First-principles data

1. BaYb<sub>2</sub>Mo<sub>4</sub>O<sub>16</sub> (C2/c): r2SCAN shortest Mo–O bond length 1.71 angstrom, shortest Yb–O bond length 2.26 angstrom, shortest Ba–O bond length 2.65 angstrom
2. NiRh5Pt4 (P4/mmm): r2SCAN principal component of the electric field gradient at the nickel site 0.41 ×10²¹ V/m², Ni-site field-gradient asymmetry parameter 0.00, unsigned quadrupole coupling constant (QCC) of Ni 1.62 MHz, frequency of the uppermost Ni NQR line 0.811 MHz
3. tantalum oxydichloride (TaOCl<sub>2</sub>) (C2/m): HSE06 calculated electronic band gap 1.82 eV
4. Ga<sub>3</sub>Sn<sub>5</sub>F<sub>19</sub> (I4cm): r2SCAN E<sub>f</sub> -2.62 eV per atom
5. HfPd<sub>6</sub>Al<sub>5</sub> (Immm): r2SCAN R(450 nm) 50 %, R(550 nm) 50 %, R(633 nm) 54 %, R(650 nm) 55 %
6. La<sub>2</sub>TeO<sub>5</sub> (P2<sub>1</sub>/c): r2SCAN hydrostatic pressure coefficient of the energy gap -10.9 meV/GPa, calculated V(dE_g/dV) 1.06 eV, calculated rate of change of the minimum vertical gap with the natural logarithm of volume 0.93 eV, bulk modulus B 97.0 GPa
7. LaCu<sub>2</sub>As<sub>2</sub>O<sub>4</sub>Se<sub>2</sub> (C2/m): r2SCAN volume-normalized absorption cross section of a small nanosphere in water (400–700 nm) 8.3 μm²/μm³, volume-normalized absorption cross section of a small nanosphere in water (700–1350 nm) 1.2 μm²/μm³
8. Fe<sub>2</sub>Ru<sub>3</sub>Ir<sub>7</sub> (Fmmm): r2SCAN volume 13.8 Å³ per atom